Simulation summary

According to DFT (r2SCAN), NiPb4 [P3121] has a DOS within ~0.4 eV of EF of 0.502 states/eV per atom.